crystal; symmetry; case; method; electron affinity [eV]
HfTiO4 (100); C2/m; 10.2 Å film; GGA-PBE; 3.7
Al4PAs2Sb (11-20); R3m; 10.2 Å film; AM05; 4.3